crystal, system, functional, remark, result
O interstitial in amorphous InGaZnO4 (cooling rate 270 K/ps), "at a site where it rests at charge 0 as a peroxide ion, with O bonded to Ga at 1.84 Å, Zn at 2.01 Å, and O bonded to In at 2.13 Å", DD-PBE0, "a learned potential made the glass; not checked against measurements, and a related check on crystals missed; a single hole may be bound too weakly; one site in one model; a lower form of another sort isn't counted", (0/−1) acceptor level below the conduction band 1.15 eV; (−1/−2) double acceptor level below the conduction band 1.68 eV; (0/−1) acceptor level above the valence band 2.14 eV; (−1/−2) double acceptor level above the valence band 1.61 eV
(101)-oriented α-cristobalite SiO2 with a single-silanol surface concentration of 4.9 × 10¹⁴ cm⁻², "C atom (in C3H7Cl2Si; bonded to 2 H, C and Si) of the adsorbed product of the step O-H* + Si(nPr)Cl3 → O-Si(nPr)Cl2* + HCl, coverage 0.61 per nm²", r²SCAN ΔSCF on r²SCAN+rVV10 geometries, not checked against measurements; the product may have lower forms, "core-level C 1s binding-energy shift (relative to C bonded to 2 H, C and Si in gaseous Si(nPr)Cl3) -0.43 eV; initial-state part of the C 1s shift (relative to C bonded to 2 H, C and Si in gaseous Si(nPr)Cl3) 0.12 eV; final-state (screening) part of the C 1s shift (relative to C bonded to 2 H, C and Si in gaseous Si(nPr)Cl3) -0.55 eV"